Q: What does r2SCAN give for an O atom (bonded to 1 In, 1 Ga and 2 Zn; 3.30 Å from the defect) at an O vacancy holding two H (charge +2; as one H on metal and a hydroxyl; the missing O was bonded to 2 In and 1 Ga; nearest metals Ga at 1.9 Å, In at 2.0 Å, In at 2.3 Å, Ga at 3.3 Å and Zn at 3.6 Å) in melt-quenched amorphous InGaZnO4 (quench rate 3 K/ps) (remark: such values missed their lab check; a learned potential made the glass)?
A: The ¹⁷O quadrupolar coupling constant C_Q is -2.36 MHz and the asymmetry parameter η of the electric field gradient tensor is 0.79.

Q: What does r²SCAN with semicore states give for an O atom (bonded to 2 In and 1 Zn at 1.91 to 2.09 Å) in amorphous In-Ga-Zn-O (In:Ga:Zn = 2:1:1) (defect-free quenched configuration #7) (remark: such values missed their lab check; a learned potential made the glass)?
A: The ¹⁷O quadrupolar coupling constant C_Q is 4.39 MHz.

Q: What does r2SCAN give for an O atom (bonded to 1 In and 3 Zn at 1.98 to 2.18 Å) in amorphous In-Ga-Zn-O (In:Ga:Zn = 4:2:3) (defect-free quenched configuration #1) (remark: such values missed their lab check; a learned potential made the glass)?
A: The ¹⁷O quadrupolar coupling constant C_Q is -3.45 MHz and the asymmetry parameter η of the electric field gradient tensor is 0.32.

Q: What does HSE06 on r²SCAN geometries give for an O atom (bonded to 4 Zn at 1.91 to 2.21 Å) in amorphous In-Ga-Zn-O (In:Ga:Zn = 3:1:2) (defect-free quenched configuration #1) (remark: such values missed their lab check; a learned potential made the glass; the sign means little, as η is near 1)?
A: The ¹⁷O quadrupolar coupling constant C_Q is -2.30 MHz.